Calculated properties

According to LAK on r²SCAN geometries, an In atom (neighbours O at 2.03, 2.07, 2.09, 2.16 and 2.49 Å; nearest metal Zn at 3.09 Å; 4.51 Å from the defect) at an O vacancy holding one H (charge 0; as H on metal; the missing O was bonded to 2 In and 2 Ga; nearest metals Ga at 2.0 Å, In at 2.1 Å, Ga at 2.2 Å, In at 2.2 Å and Zn at 3.4 Å) in non-crystalline In–Ga–Zn oxide with [In]:[Ga]:[Zn] = 2:3:1 (remark: a learned potential made the glass; it may ionize in a larger cell; this form is never the stable one in HSE06) has an atomic s spin population ρ_s in the PAW sphere of 0.008 electrons, a p-electron spin moment of the atom within its PAW sphere of 0.004 electrons and a d-projected spin population within the atomic PAW sphere of 0.000 electrons.

According to r2SCAN, a Ga atom (neighbours O at 1.87, 1.88, 1.90 and 2.02 Å; nearest metal Zn at 2.83 Å; 1.85 Å from the defect) at an O vacancy with one H 3.7 Å away (charge 0; as H on metal; the missing O was bonded to 1 In and 2 Ga; the metals nearest to the vacant site are In at 1.7 Å, Ga at 1.8 Å, In at 2.7 Å, Ga at 2.8 Å and Ga at 3.2 Å) in non-crystalline In–Ga–Zn oxide with [In]:[Ga]:[Zn] = 1:2:1 (remark: a learned potential made the glass; it may ionize in a larger cell; this form is never the stable one in HSE06) has an atomic s spin population ρ_s in the PAW sphere of 0.044 electrons, a p-electron spin moment of the atom within its PAW sphere of 0.041 electrons and a d-projected spin population within the atomic PAW sphere of 0.012 electrons.

At the HSE06 on r²SCAN geometries level, an In atom (neighbours O at 2.08, 2.12, 2.12, 2.17 and 2.33 Å; nearest metal In at 3.18 Å; 2.23 Å from the defect) at an O vacancy with one H 3.7 Å away (charge 0; as H on metal; the missing O was bonded to 3 Ga; the metals nearest to the vacant site are Ga at 1.7 Å, In at 2.2 Å, In at 2.3 Å, In at 3.0 Å and Ga at 3.4 Å) in amorphous In-Ga oxide (In:Ga = 1:2) (remark: a learned potential made the glass; this form is never the stable one in HSE06) shows an atomic s spin population ρ_s in the PAW sphere of 0.014 electrons, a p-electron spin moment of the atom within its PAW sphere of 0.013 electrons and a d-projected spin population within the atomic PAW sphere of 0.008 electrons.

At the HSE06 on r²SCAN geometries level, an H atom (neighbours Zn at 1.66 Å (which has 3 O), Zn at 1.76 Å (3 O); nearest O at 2.67 and 2.84 Å) at an O vacancy holding one H (charge 0; as H on metal; the missing O was bonded to 1 Ga and 3 Zn; nearest metals Zn at 1.8 Å, Zn at 2.0 Å, Ga at 2.2 Å, Zn at 2.5 Å and Zn at 3.2 Å) in non-crystalline In–Ga–Zn oxide with [In]:[Ga]:[Zn] = 1:3:6 (remark: a learned potential made the glass; this form is never the stable one in HSE06) shows an atomic s spin population ρ_s in the PAW sphere of 0.015 electrons.

According to HSE06 on r²SCAN geometries, an H atom (neighbours In at 1.86 Å (which has 5 O), In at 1.93 Å (5 O); nearest O at 2.47 and 2.51 Å) at an O vacancy with one H 3.3 Å away (charge 0; as H on metal; the missing O was bonded to 3 In; the metals nearest to the vacant site are In at 1.6 Å, In at 2.1 Å, In at 2.4 Å, In at 3.1 Å and In at 3.8 Å) in In2O3 in the amorphous state (remark: a learned potential made the glass; this form is never the stable one in HSE06) has an atomic s spin population ρ_s in the PAW sphere of 0.003 electrons.

According to HSE06 on r²SCAN geometries, a Ga atom (neighbours O at 1.83, 1.84, 1.89 and 1.92 Å; nearest metal In at 3.09 Å; 4.25 Å from the defect) at an O vacancy with one H 4.1 Å away (charge 0; as H on metal; the missing O was bonded to 1 In and 2 Ga; the metals nearest to the vacant site are In at 1.7 Å, Ga at 2.3 Å, Zn at 2.3 Å, Zn at 3.8 Å and Ga at 3.8 Å) in InGaZnO4 in a low-density amorphous state at 4.75 g/cm³ (remark: a learned potential made the glass; this form is never the stable one in HSE06) has an atomic s spin population ρ_s in the PAW sphere of 0.002 electrons, a p-electron spin moment of the atom within its PAW sphere of 0.003 electrons and a d-projected spin population within the atomic PAW sphere of 0.001 electrons.

At the LAK on r²SCAN geometries level, an H atom (neighbours Zn at 1.77 Å (which has 4 O), In at 2.02 Å (5 O), In at 2.14 Å (4 O); nearest O at 2.35 and 2.55 Å) at an O vacancy with one H 3.1 Å away (charge 0; as H on metal; the missing O was bonded to 3 In and 1 Zn; the metals nearest to the vacant site are In at 1.8 Å, In at 2.2 Å, In at 2.2 Å, In at 3.4 Å and In at 3.5 Å) in amorphous ternary oxide containing indium and zinc in a mole ratio of 2 to 1 (remark: a learned potential made the glass; the structure isn't a minimum in HSE06; this form is never the stable one in HSE06) shows an atomic s spin population ρ_s in the PAW sphere of 0.027 electrons.

According to LAK on r²SCAN geometries, an In atom (neighbours O at 2.05, 2.08, 2.18 and 2.24 Å; H at 2.23 Å; nearest metal In at 3.13 Å; 1.89 Å from the defect) at an O vacancy with one H 3.6 Å away (charge 0; as H on metal; the missing O was bonded to 1 In, 1 Ga and 1 Zn; the metals nearest to the vacant site are In at 1.9 Å, In at 2.0 Å, In at 2.1 Å, In at 3.3 Å and In at 3.8 Å) in non-crystalline In–Ga–Zn oxide with [In]:[Ga]:[Zn] = 2:1:2 (remark: a learned potential made the glass; this form is never the stable one in HSE06) has an atomic s spin population ρ_s in the PAW sphere of 0.024 electrons, a p-electron spin moment of the atom within its PAW sphere of 0.045 electrons and a d-projected spin population within the atomic PAW sphere of 0.018 electrons.

According to r2SCAN, an H atom (neighbours Ga at 1.63 Å (which has 3 O), Ga at 2.03 Å (3 O); nearest O at 2.85 and 2.93 Å) at an O vacancy holding one H (charge 0; as H on metal; the missing O was bonded to 3 Ga; nearest metals Ga at 1.9 Å, Ga at 2.0 Å, Ga at 2.4 Å, Zn at 2.9 Å and Zn at 3.4 Å) in amorphous ternary oxide containing gallium and zinc in a mole ratio of 1 to 1 (remark: a learned potential made the glass; it may ionize in a larger cell; this form is never the stable one in HSE06) has an atomic s spin population ρ_s in the PAW sphere of -0.007 electrons.

At the HSE06 on r²SCAN geometries level, an In atom (neighbours O at 2.03, 2.05, 2.07 and 2.07 Å; nearest metal Ga at 3.15 Å; 4.77 Å from the defect) at an O vacancy (charge +1; the missing O was bonded to 3 Ga; nearest metals Ga at 1.8 Å, Ga at 2.1 Å, Ga at 3.0 Å, Zn at 3.1 Å and Ga at 3.5 Å) in non-crystalline In–Ga–Zn oxide with [In]:[Ga]:[Zn] = 1:4:1 (remark: a learned potential made the glass; this form is never the stable one in HSE06) shows an atomic s spin population ρ_s in the PAW sphere of 0.006 electrons, a p-electron spin moment of the atom within its PAW sphere of 0.003 electrons and a d-projected spin population within the atomic PAW sphere of 0.000 electrons.

According to r2SCAN, a Zn atom (neighbours O at 1.89, 2.00, 2.00 and 2.11 Å; nearest metal Ga at 3.11 Å; 5.13 Å from the defect) at an O vacancy holding one H (charge 0; as H on metal; the missing O was bonded to 3 Ga; nearest metals Ga at 2.2 Å, Ga at 2.3 Å, Ga at 2.4 Å, Ga at 2.7 Å and Zn at 3.0 Å) in amorphous ternary oxide containing gallium and zinc in a mole ratio of 2 to 1 (remark: a learned potential made the glass; this form is never the stable one in HSE06) has an atomic s spin population ρ_s in the PAW sphere of 0.004 electrons, a p-electron spin moment of the atom within its PAW sphere of 0.002 electrons and a d-projected spin population within the atomic PAW sphere of 0.001 electrons.

At the HSE06 on r²SCAN geometries level, an O atom (neighbours Ga at 1.86 Å (which has 3 O), Ga at 1.88 Å (4 O), Zn at 1.96 Å (4 O); 2.74 Å from the defect) at an O vacancy with one H 3.6 Å away (charge 0; as H on metal; the missing O was bonded to 1 Ga and 3 Zn; the metals nearest to the vacant site are Zn at 1.4 Å, Ga at 1.8 Å, Ga at 3.2 Å, Zn at 3.4 Å and Ga at 3.6 Å) in non-crystalline In–Ga–Zn oxide with [In]:[Ga]:[Zn] = 1:3:2 (remark: a learned potential made the glass; this form is never the stable one in HSE06) shows an atomic s spin population ρ_s in the PAW sphere of 0.006 electrons and a p-electron spin moment of the atom within its PAW sphere of 0.049 electrons.

According to HSE06 on r²SCAN geometries, a Zn atom (neighbours O at 1.87 and 1.91 Å; H at 1.66 Å; nearest metal Zn at 2.78 Å; 1.66 Å from the defect) at an O vacancy holding one H (charge 0; as H on metal; the missing O was bonded to 1 In and 2 Zn; nearest metals Zn at 1.8 Å, Zn at 1.9 Å, In at 2.7 Å, Zn at 3.2 Å and Zn at 3.7 Å) in amorphous In-Zn oxide (In:Zn = 1:1) (remark: a learned potential made the glass; this form is never the stable one in HSE06) has an atomic s spin population ρ_s in the PAW sphere of 0.001 electrons, a p-electron spin moment of the atom within its PAW sphere of 0.014 electrons and a d-projected spin population within the atomic PAW sphere of 0.010 electrons.

At the LAK on r²SCAN geometries level, an In atom (neighbours O at 2.08, 2.14, 2.23, 2.26 and 2.27 Å; nearest metal In at 3.06 Å; 2.57 Å from the defect) at an O vacancy with one H 2.3 Å away (charge 0; as H on metal; the missing O was bonded to 4 In; the metals nearest to the vacant site are In at 1.9 Å, In at 2.3 Å, In at 2.6 Å, In at 2.8 Å and In at 3.5 Å) in non-crystalline In–Ga–Zn oxide with [In]:[Ga]:[Zn] = 2:1:1 (remark: a learned potential made the glass; this form is never the stable one in HSE06) shows an atomic s spin population ρ_s in the PAW sphere of 0.006 electrons, a p-electron spin moment of the atom within its PAW sphere of 0.005 electrons and a d-projected spin population within the atomic PAW sphere of 0.003 electrons.

At the LAK on r²SCAN geometries level, an In atom (neighbours O at 2.17, 2.17, 2.17, 2.21, 2.22 and 2.35 Å; nearest metal Zn at 2.94 Å; 4.78 Å from the defect) at an O vacancy holding one H (charge 0; as H on metal; the missing O was bonded to 1 In, 1 Ga and 2 Zn; nearest metals Zn at 1.8 Å, Ga at 1.9 Å, Zn at 2.1 Å, In at 2.6 Å and Zn at 3.3 Å) in non-crystalline In–Ga–Zn oxide with [In]:[Ga]:[Zn] = 4:2:3 (remark: a learned potential made the glass; it may ionize in a larger cell; this form is never the stable one in HSE06) shows an atomic s spin population ρ_s in the PAW sphere of 0.007 electrons, a p-electron spin moment of the atom within its PAW sphere of 0.002 electrons and a d-projected spin population within the atomic PAW sphere of 0.000 electrons.

According to LAK on r²SCAN geometries, an O atom (neighbours In at 2.11 Å (which has 5 O), In at 2.15 Å (5 O), In at 2.19 Å (6 O); 2.65 Å from the defect) at an O vacancy with one H 2.0 Å away (charge 0; as H on metal; the missing O was bonded to 3 In and 1 Zn; the metals nearest to the vacant site are In at 1.9 Å, Ga at 1.9 Å, In at 2.5 Å, In at 3.0 Å and Zn at 3.0 Å) in non-crystalline In–Ga–Zn oxide with [In]:[Ga]:[Zn] = 4:1:1 (remark: a learned potential made the glass; the structure isn't a minimum in HSE06; it may ionize in a larger cell; this form is never the stable one in HSE06) has an atomic s spin population ρ_s in the PAW sphere of 0.004 electrons and a p-electron spin moment of the atom within its PAW sphere of 0.073 electrons.